Calculated properties

r²SCAN on HSE06 geometries predicts that the iron–germanium complex (FeGa–GeGa) in monoclinic gallium sesquioxide (charge 0, spin 2, on the Ga site with 4 O at a mean 1.84 Å and the Ga site with 6 O at a mean 2.00 Å, about C1 symmetry, nucleus: Ge with 4 O at 1.73 to 1.78 Å, part of the defect, 3.32 Å from the atom with the most spin) (remark: the isotropic part lacks core polarization) has an isotropic component of the germanium-73 hyperfine tensor of -1.12 MHz and a uniaxial part (A∥ − A_iso)/2 of the Ge-73 hyperfine tensor of 0.07 MHz.

LDA gives monoclinic (P21/c) Hf0.75Zr0.25O2 with Ge on 3.12% of the cation sites (stress-free, one quasi-random Hf23Zr8GeO64 cell) a mean strain-clamped static permittivity, electronic plus ionic of 18.0, a minimum principal value of the static relative permittivity tensor at fixed strain of 14.9, an ε_2^S (static, ε_1^S ≤ ε_2^S ≤ ε_3^S, principal values) of 18.6 and a largest principal static dielectric constant at fixed strain of 20.7.

ωB97M-V/C-PCM//B3LYP-D4 predicts that the aqueous oxidation of the Ge-Si bond of Ge(OH)3-SiH3 (a cluster model of SiGe) by peracetic acid with HF (3 further explicit waters, etchant at 1 mol/L, its parts already together, multistep oxidation) (remark: this method missed its lab check) has a relative Gibbs energy of the pre-reactive complex (25 °C, separated reactants as zero) of 21.4 kJ mol⁻¹, a G_rel of the 1st TS (forming Ge–F bond, 25 °C, zero at separated reactants) of 56.8 kJ mol⁻¹, a ΔG for forming the first intermediate, an adduct, from the separate reactants at 25 °C of 35.8 kJ mol⁻¹, a Gibbs energy of the second transition state relative to the separated reactants (Si-F forms and Ge-F breaks, 25 °C) of 69.0 kJ/mol, a relative Gibbs free energy of intermediate 2 vs. separated reactants, target bond still intact, at 25 °C of 55.7 kJ mol⁻¹ and a Gibbs energy of the third intermediate relative to the separated reactants (with the bond whole, 25 °C) of 43.4 kJ/mol.

rev-vdW-DF2 gives Ni(Me-amd)2 adsorbed on Al-terminated Ni2Al3(10-11) (Me-amd: N,N'-dimethylacetamidinate) (remark: this method missed its lab check; some starts fell apart, so it may be short-lived) a ΔE_ads (negative for stable adsorption) of -5.42 eV and a formation energy taking Ni(s), CH4(g), NH3(g) and H2(g) as the reference states of 5.02 eV.

TASK on r²SCAN geometries gives InN (P63mc) with O on 2.78% of the N sites (8.9×10²⁰ cm⁻³) (periodic array of neutral dopants, at the undoped r2SCAN lattice, no spin-orbit coupling) (remark: not checked against measurements) an rms electron–impurity matrix element times supercell volume at momentum transfer 0.55 Å⁻¹, 1.44 eV from the band edge of 37 eV Å³.

rev-vdW-DF2 with HSE06 band edges predicts that a beryllium-on-cerium substitution (BeCe) in ceria (ceric oxide) (Fm-3m) (chemical potentials referenced to the elemental phases) (remark: not checked against measurements) has a defect formation enthalpy with the Fermi energy at midgap of 8.11 eV and a most stable charge state with the Fermi level at midgap of -2 e.

detailed balance with unit sticking on RPBE//rev-vdW-DF2 predicts that Ti(CH3)Cl3(ads) on Ti5Si3(0001) with Si/Ti termination (remark: the same calculation in rev-vdW-DF2 missed its lab check on binding energies; the program warned about an electronic state; some starts fell apart, so it may be short-lived) has a log10 k_des (s⁻¹) at 200 °C of 4.5, a log10 k_des (s⁻¹) at 300 °C of 6.9 and a log10 k_des (s⁻¹) at 400 °C of 8.5.

HSE06 predicts that the carbon–scandium complex (CO–ScZr) in monoclinic zirconium(IV) oxide (charge 0, spin 1/2, on the O site with 3 Zr at a mean 2.09 Å, about C1 symmetry, nucleus: O with 1 C at 1.41 Å, 1 Sc at 2.12 Å and 2 Zr at 2.14 to 2.76 Å, 1.41 Å from the atom with the most spin) (remark: this charge is never the stable one) has a smallest-magnitude principal value of the ¹⁷O hyperfine tensor of 5.92 MHz, a principal component of A(¹⁷O) with the second-largest magnitude of 7.97 MHz, an oxygen-17 hyperfine interaction tensor eigenvalue farthest from zero of -37.8 MHz and an A_iso^core(¹⁷O) of 11.3 MHz.

PBEsol on HSE06 geometries predicts that a tungsten-on-hafnium substitution (WHf) in o-hafnium(IV) oxide (Pca2_1) (charge -2, spin 1, about C1 symmetry, nucleus: Hf with 7 O at 2.08 to 2.27 Å, 3.78 Å from the atom with the most spin) (remark: this charge is never the stable one; the electron may be partly the host's own) has a net unpaired spin inside the atomic Voronoi polyhedron of 0.008 electrons.

r²SCAN on HSE06 geometries gives a nickel-on-yttrium substitution (NiY) in cubic yttrium sesquioxide (charge -2, spin 1/2, on the Y site with 6 O at a mean 2.28 Å, about C1 symmetry, nucleus: Y with 6 O at 2.22 to 2.33 Å, 3.24 Å from the atom with the most spin) (remark: hardly checked against measurements for such a metal; the isotropic part lacks core polarization) an A_iso(⁸⁹Y) of 3.56 MHz and an Y-89 axial HFCC b (A∥ = a_iso + 2b) of 0.23 MHz.

B3LYP-D4/C-PCM gives the second transition state in the aqueous cleavage of the Si-Si bond of Si(SiH3)(OH)2-SiH3 (a cluster model of silicon) by HF (1 further explicit water, etchant at 1 mol/L, associative path; at this point: Si-Si breaks and H transfer) a distance between the central Si and the leaving Si of 3.396 angstrom and a modulus of the imaginary frequency ω_i of 71 cm-1.

r²SCAN with semicore states predicts that a Zn atom (bonded to 4 O at 1.98 to 2.08 Å) in amorphous indium zinc oxide with an atomic In:Zn ratio of 1:1 (melt-quench model no. 5, without defects) (remark: such values missed their lab check; a learned potential made the glass; the sign means little, as η is near 1) has a ⁶⁷Zn C_Q of 16.9 MHz.

ωB97X-D3(BJ) predicts that the gas-phase proton-transfer reaction NbF5 + CH3SH → Nb(CH3S)F4 + HF has an entropy change from separated reactants to the transition state on the singlet potential energy surface at 298 K and 1 bar of -161.2 J/(mol K) and a ZPE contribution to ΔH‡ relative to the separated reactants on the singlet surface of -1.1 kJ mol⁻¹.

PBEsol predicts that the band of the bend of OH bonded to Si (mixed with the Si-O stretch of OH bonded to Si; motion of the slab's own bonds; one mode per cell) at the reacting site before the step O-H* + Ru(EtCp)(dmpd) → O-Ru(EtCp)* + Hdmpd (dmpd = 2,4-dimethylpentadienyl) on Q³ α-cristobalite SiO2(101) surface (4.9 SiOH nm⁻²) (supercell cross-section 1.6 nm²) (remark: not checked against measurements; rough, from few k-points) has an integrated IR absorption intensity per cell, summed over both in-plane polarisations of 110 km/mol.

a mean-field microkinetic model on optB88-vdW//rev-vdW-DF2 (worse than guessing on published processes) gives thermal atomic layer deposition of Al3Ti from Ti(CH3)Cl3, followed by Al(CH3)2Cl and then H2, on the Al-terminated Al3Ti(110) surface (doses: 10 Pa for 2 s then 100 Pa for 10 s then 100 Pa for 10 s, with 5 s purges) (remark: this model missed its lab check; growth from the precursor alone may be false; the model has no sink for the precursor's carbon, so any that stays limits growth; saturation is unsure, as dense layers rebuild the surface; no growth of Al3Ti, with solid C favoured; that may be false, as this functional puts deposition too far uphill) a net Al GPC at 400 °C of 0.013 atoms/nm² and a net Ti GPC at 400 °C of 0.00 atoms/nm².

HSE06 on r²SCAN geometries predicts that an O atom (bonded to 3 Ga; 3.62 Å from the defect) at an O vacancy holding one H (charge +1; as H on metal; the missing O was bonded to 1 In, 2 Ga and 1 Zn; nearest metals Ga at 2.0 Å, Zn at 2.1 Å, In at 2.3 Å, Ga at 2.4 Å and Ga at 3.4 Å) in amorphous In-Ga-Zn-O (In:Ga:Zn = 2:3:1) (remark: such values missed their lab check; a learned potential made the glass; includes a lasting rearrangement of the glass) has a NQCC C_Q for ¹⁷O of 5.19 MHz.